Simulation summary

* silicon dioxide (SiO$_{2}$) in P3$_{1}$21, α-quartz structure, uniaxial tension along [0001], all other stress components relaxed: DFT (r2SCAN) (remark: past the first instability in r2SCAN) separation of the silicon–oxygen neighbours most extended by the load at 47.5% applied tensile strain 1.779 Å